First-principles data

According to r2SCAN, La3ScO in Pm-3m has a formation energy of -1.23 eV/atom.
At the r2SCAN level, Rh2Te3 in P-31m shows a formation energy of -0.41 eV/atom.
At the r2SCAN level, CsAg(OH)2 in C2 shows a formation energy of -1.00 eV/atom.
According to PBEsol, 211 MAX phase Lu2SnC has a formation energy of -0.64 eV/atom.
At the r2SCAN level, CsTaF6 (caesium hexafluorotantalate) in Ia-3 shows a formation energy of -3.52 eV/atom.
According to r²SCAN+rVV10, PbReO4I in R3 has a formation energy of -1.47 eV/atom.
According to r²SCAN+rVV10, SnP2O4F5 in P4/nnc has a formation energy of -2.52 eV/atom.
At the r²SCAN+D4 level, ordered LuSBr0.5Cl0.5 in Pmm2 shows a formation energy of -2.36 eV/atom.
According to r²SCAN+rVV10, Cs2CdH4 in I-4m2 has a formation energy of -0.16 eV/atom.
At the r2SCAN level, SnWO4 in Pnna shows a formation energy of -2.02 eV/atom. Experiment gives SnWO4 (phase not stated) a formation enthalpy of -1163 kJ/mol (298 K).
According to r2SCAN, Re2Si in Pnma has a formation energy of -0.23 eV/atom.
At the r2SCAN level, Li2Nb3Si4 in Amm2 shows a formation energy of -0.36 eV/atom.
According to optB86b-vdW, BiCH3Cl2 in Cm has a formation energy of -0.44 eV/atom.
At the r2SCAN level, Ca3Ga2TiO8 in Pc shows a formation energy of -2.92 eV/atom.
At the r2SCAN level, TlPbSe2 in I-42m shows a formation energy of -0.43 eV/atom.
At the rev-vdW-DF2 level, Ge2Te3Br4 in P-3m1 shows a formation energy of -0.35 eV/atom.
At the r2SCAN level, Ni5Be2H2 in I-4m2 shows a formation energy of -0.17 eV/atom.
According to r2SCAN, CsGaO2 in Fd-3m has a formation energy of -1.94 eV/atom.
At the r²SCAN+U level, Na2CoRhO4 in P-3m1 shows a formation energy of -1.43 eV/atom.
At the r2SCAN level, LiCuAl in Imma shows a formation energy of -0.18 eV/atom.
At the r2SCAN level, ZrCo2Si2 in I4/mmm shows a formation energy of -0.74 eV/atom.
At the r2SCAN level, MoCoB4 in Pmma shows a formation energy of -0.17 eV/atom.
According to r²SCAN+rVV10, Li4CdSb2 in Pmn2_1 has a formation energy of -0.62 eV/atom.
According to r2SCAN, NaPrNi2O6 in R32 has a formation energy of -1.65 eV/atom.